Simulation summary

An O atom (neighbours Ga at 1.92 Å (which has 5 O), Ga at 1.94 Å (5 O), Zn at 2.03 Å (4 O), In at 2.43 Å (6 O)) in amorphous mixed oxide of indium, gallium and zinc in the atomic proportions 2:3:1 (quenched sample no. 1, free of defects, convolved with a 1 eV broadening function, energies calibrated on the observed peak of ZnO) was studied in r2SCAN with a full core hole (remark: such values missed their lab check; a learned potential made the glass), where its onset of the O K-edge absorption (where the cross-section reaches 0.25 Mb) equals 532.35 eV, its centroid of the O K-edge absorption (over 528 to 548 eV) equals 538.80 eV, its peak energy of the O K-edge absorption (1st of 4 peaks) equals 534.1 eV, its peak energy of the O K-edge absorption (2nd of 4 peaks) equals 538.4 eV, its peak energy of the O K-edge absorption (3rd of 4 peaks) equals 541.4 eV and its peak energy of the O K-edge absorption (4th of 4 peaks) equals 544.7 eV.
SiH3CH3 adsorbed on Si-terminated CoSi2(111) precovered with 2.7 Me-amd per nm² (1.49 nm² cell, Me-amd: N,N'-dimethylacetamidinate) was studied in optB88-vdW//rev-vdW-DF2 (remark: the same calculation in rev-vdW-DF2 missed its lab check on clean surfaces; the layer rearranges into a lower form than its reference; the layer has a lower arrangement that the search missed), where its adsorption energy (negative if bound) equals -0.59 eV.
(CH3)3CNH2 adsorbed on Ru(0001) precovered with 1.9 (MeCp) per nm² (1.59 nm² cell) was studied in optB88-vdW//rev-vdW-DF2 (remark: the same calculation in rev-vdW-DF2 missed its lab check on clean surfaces), where its adsorption energy (negative if bound) equals -1.24 eV.
Within PBEsol on r2SCAN geometries, a Be interstitial (Beᵢ) in CW₂ (P3̄1m, no. 162) (remark: not checked against measurements) is found to have a solution energy (against bulk Be) of 1.66 eV.
an Co atom inserted into amorphous AlN (q = +2, ensemble mean over amorphous models, lowest-energy site in each) was studied in r²SCAN (remark: this method missed its lab check; a learned potential made the glass), where its distance from Co to its nearest atom equals 1.82 Å.
A substitutional Cu impurity at the Hf site (Cu_{Hf}) in HfO₄Si (I4₁/amd, no. 141) (μ_tot(q = -1) = 2 μB, μ_tot(q = -2) = 1 μB) was studied in DD-r2SCAN + one-dimensional multiphonon theory with HSE06 coupling (remark: from an extrapolated curve; other routes probably dominate; such values missed their lab check badly, and real capture can be far faster), where its direct multiphonon capture cross-section at 300 K (hole capture at charge -2) equals 8.6e-21 cm².
The ligand transfer F* + Al(CH3)3 → CH3* + AlF(CH3)2, which hands CH3 to a top Al atom (originally bonded to 2 O and 2 F; already with 1 CH3 in place of as many F) on fluorinated α-Al2O3(0001), with 10.2 F per nm² (1.37 nm² cell) was studied in r2SCAN+rVV10 (remark: the saddle may be that of another motion; the starting surface has a lower form), where its zero-point correction to the activation barrier (from the adsorbed state) equals 0.01 eV and its zero-point correction to the transition-state energy (relative to the separated reactants) equals 0.03 eV.
Within r2SCAN+rVV10, the band of the rock of CH3 bonded to N (the highest in wavenumber of 3 such; 3 modes per cell) at the reacting site before the step O-Mo(NMe2)3* → O-MoH(NMe2)2* + MeN=CH2 (earlier: Mo(NMe2)4 binds at O-H and loses NMe2 as HNMe2) on α-cristobalite SiO2(101) with 4.9 single silanols per nm² (1.6 nm² cell) (remark: such values missed their lab check in r2SCAN+rVV10) is found to have a harmonic wavenumber (intensity-weighted mean) of 1256 cm-1.
One impact of a neutral 25 eV Ar atom on pristine aluminum (100) surface (incidence ⊥ surface, two top-layer Al atoms 1.06 and 1.96 Å off the incident axis, slab T = 0 K, depth from the top host atom (+ below, − above)) was studied in r2SCAN molecular dynamics (remark: one trajectory, not a mean), where its depth of the projectile (at 1.2 fs) equals -3.72 Å, its depth of the projectile (at 7.1 fs) equals -3.07 Å, its depth of the projectile (at 13 fs) equals -2.42 Å, its depth of the projectile (at 19.1 fs) equals -1.77 Å, its depth of the projectile (at 25.8 fs) equals -1.13 Å and its depth of the projectile (at 27.3 fs) equals -1.01 Å.
O interstitial near the amorphous HfO₂/amorphous In₃GaZn₂O₈ interface (located 4.3 Å from interface 2 within a-In₃GaZn₂O₈, at q = +2 bonded to 1 In + 2 O, at q = -2 bonded to 3 In + 1 Zn) was studied in r²SCAN (remark: one site in one model; includes a wider rearrangement of the stack; not converged with the cell's size; its depth differs with its charge; the same calculation in HSE06 missed its lab check), where its effective correlation energy U (charge 0) equals 1.02 eV.
Within LAK on r2SCAN geometries, Se-substituted 4H-SiC (P63mc, dopant concentration 7.6×10²⁰ cm⁻³, 1.56% of C positions) (periodic array of neutral dopants, hexagonal site beside 4 Si, at the undoped r2SCAN lattice, site symmetry m, no SOC) (remark: not checked against measurements; another form is close in energy, and other methods may prefer it) is found to have a shift of the valence band edge on doping (aligned at the host's cores) of 0.004 eV, a spectral weight kept by the valence band edge of 94 %, a share of the valence band edge on Se of 3.2 %, a shift of the conduction band edge on doping (aligned at the host's cores) of -0.045 eV, a spectral weight kept by the conduction band edge of 75 % and a share of the conduction band edge on Se of 1.7 %.
Within harmonic transition-state theory on optB88-vdW//rev-vdW-DF2, the formation of SiCl₂SiCl₃* and Cl* from Si₂Cl₆* on the Co/Si-terminated CoSi(100) slab with Co preadsorbed at an areal density of 20.5 nm⁻² (surface cell area 1.17 nm²) (remark: the same calculation in rev-vdW-DF2 missed its lab check on clean surfaces' barriers; may be too fast, as any rise to the separated fragments isn't counted; further bonds break past the saddle) is found to have a log10 of the reaction probability per collision from the gas (300 °C) of 0.0.
Within LC-ωPBE-D3(BJ)/SMD//B3LYP-D4, the aqueous oxidation of the Si-Sb bond of SiF3-SbH2 (a cluster model of antimony-doped silicon) by HO2⁻ (microsolvated by 3 additional H2O, c(etchant) = 1 mol/L, oxidation in multiple steps) (remark: this method missed its lab check) is found to have a Gibbs energy barrier at 25 °C (largest rise from the reactants or any minimum reached first) of 37.4 kJ/mol and a log10 of the Eyring rate per bond in s⁻¹ (25 °C, 1 mol/L of etchant) of 6.2.
an As dangling bond (backed by one As, one Ga and one In) with added O near the interface of Al₂O₃ on As-terminated In₀.₅Ga₀.₅As(001) (0.9 Å inside the In₀.₅Ga₀.₅As from interface 1, where its top As-terminated (001) surface meets Al₂O₃) was studied in HISS (remark: one site in one model; a metastable level in HSE06; a lower structure may be missing; the passivant doesn't stay bonded at the defect; the defect moves or rebonds away from this site; the same calculation in HSE06 missed its lab check), where its transition level above valence band of In0.5Ga0.5As (-2/-3) equals 0.59 eV.
Within r2SCAN+rVV10, GaAs(110) slab, initially bare, with H surface coverage of 11.8 atoms per square nanometre (1.35 nm² surface cell) (remark: a rebuilt layer, which a real surface needn't reach; from a provisional projection) is found to have a mean ICOHP of the intact back bonds to As before the modification (lifted surface Ga bonded to 2 H of the added atoms) of -5.55 eV and a mean ICOHP of the intact back bonds to As after the modification (lifted surface Ga bonded to 2 H of the added atoms) of -4.34 eV.
A substitutional Pd impurity at the Al site (Pd_{Al}) in ordered Ga₀.₇₅Al₀.₂₅P (P4̄3m, no. 215) (atomically ordered alloy) was studied in DD-RSH-CAM, where its distance from the Pd atom to its nearest neighbour, P (charge +1) equals 2.30 Å, its displacement of the Pd atom from the lattice site (charge +1) equals 0.25 Å, its distance from the Pd atom to its nearest neighbour, P (charge -1) equals 2.35 Å, its displacement of the Pd atom from the lattice site (charge -1) equals 0.17 Å, its distance from the Pd atom to its nearest neighbour, P (charge -2) equals 2.34 Å and its displacement of the Pd atom from the lattice site (charge -2) equals 0.01 Å.